B on Al's site next to a vacancy of N in wurtzite AlN (P63mc) (charge 0, Cs symmetry, atom: the defect's B, with 3 N as neighbours) was studied in PBEsol at r2SCAN's lattice, where its Einstein frequency along the stiffest axis (all other atoms fixed) equals 701 cm-1.